Computed values

With PET-OMAD-S (machine-learned potential), we obtain for HgBeS₂ in P6₃mc a formation energy of -0.52 eV per atom. With RPBE, we obtain for a sheet of NiO (+1.2% uniaxial strain in its plane, at right angles to a shortest lattice vector) a net magnetic moment of 0.63 μB per atom. Calculations on TiRuO₄ in Pmn2₁ (-1.5% [001] uniaxial strain) with PBEsol yield a longest distance from O to its first shell of neighbours of 1.982 Å and a mean transverse strain of 0.634 %. With r2SCAN, we obtain for NaTl-type lithium aluminide (+1% (111) biaxial strain) a density of states within about 0.2 eV of the Fermi level of 0.136 states/eV per atom, an energy relative to the unstrained cell of 1.281 meV/atom and a mean in-plane stress, positive in tension of 1.279 GPa.